GGA-PBEsol gives Sr8Ni7H24 (Pm-3m) a magnetic moment of 0.0 μB per atom.

r²SCAN gives Nb6C5O2 (R-3m) a magnetic moment of 0.0 μB per atom.

r²SCAN gives Li2SnF6 (P-31m) a magnetic moment of 0.0 μB per atom.

rev-vdW-DF2 predicts that Sr2Te5Cl2 (Cmcm) has a magnetic moment of 0.0 μB per atom.

r²SCAN predicts that Bi4Sc2In6Ga4O21 (Cm) has a magnetic moment of 0.0 μB per atom.

r²SCAN predicts that α-titanium aluminium carbide 312 has a magnetic moment of 0.0 μB per atom.

r²SCAN+rVV10 gives ZnRbCl3 (Pnma) a magnetic moment of 0.0 μB per atom.

r²SCAN predicts that BaCaAl8 (P4/mmm) has a magnetic moment of 0.0 μB per atom.

HSE06 gives SnIn2ZnO6 (R3) a magnetic moment of 0.0 μB per atom.

r²SCAN+rVV10 gives CuTlSe4 (Pna21) a magnetic moment of 0.0 μB per atom.

r²SCAN+rVV10 predicts that GaMgSiAs3 (P2221) has a magnetic moment of 0.0 μB per atom.

r²SCAN gives Ta6C3N (R3) a magnetic moment of 0.0 μB per atom.

r²SCAN gives Zn4RuPr2 (P4/nmm) (remark: 4f moments left out) a magnetic moment of 0.0 μB per atom.

r²SCAN predicts that ordered CuGa0.5Al0.5Se2 (P2221) has a magnetic moment of 0.0 μB per atom.

r²SCAN0 predicts that Hf2ZrO6 (C2/m) has a magnetic moment of 0.0 μB per atom.

r²SCAN predicts that RaPbO3 (I4/mcm) has a magnetic moment of 0.0 μB per atom.

r²SCAN gives Bi3BaO4SeI (Pmn21) a magnetic moment of 0.0 μB per atom.

r²SCAN predicts that Cr5PoTe4 (I4/m) has a magnetic moment of 2.0 μB per atom.

GGA-PBEsol gives Hf2SiSe (P63/mmc) a magnetic moment of 0.0 μB per atom.

r²SCAN+rVV10 gives SnGa2Tc (P42/mnm) a magnetic moment of 0.0 μB per atom.

r²SCAN gives Rh4BeSi2 (Pnma) a magnetic moment of 0.0 μB per atom.

HSE06+D3 predicts that IrYSe3 (Pnma) has a magnetic moment of 0.0 μB per atom.

r²SCAN predicts that Pt5SbSe3 (P21) has a magnetic moment of 0.0 μB per atom.

r²SCAN+rVV10 predicts that Pb3Cs4Ge (P-43n) has a magnetic moment of 0.0 μB per atom.

r²SCAN gives Mg2HfIr2Cu (P4/mmm) a magnetic moment of 0.0 μB per atom.

GGA-PBEsol predicts that MgNiH3 (Pm-3m) has a magnetic moment of 0.0 μB per atom.

r²SCAN predicts that elemental gallium (P63/mmc) has a magnetic moment of 0.0 μB per atom.

r²SCAN+rVV10 gives YNb3S6 (P6322) a magnetic moment of 0.0 μB per atom.

r²SCAN predicts that ReKN2 (P63/mmc) has a magnetic moment of 0.0 μB per atom.

r²SCAN+U gives Cr2TiO7 (C2) (remark: the magnetic order is undecided) a magnetic moment of 0.2 μB per atom.

r²SCAN predicts that ZnAg2SiO4 (P21) has a magnetic moment of 0.0 μB per atom.

r²SCAN+rVV10 gives Bi4Na3O4Cl7 (I4/mmm) a magnetic moment of 0.0 μB per atom.